Simulation summary

Crystal	Space group	Functional	Mean atomic volume [Å³/atom]
SrCaSi2P4	I-4, no. 82	HSEsol	22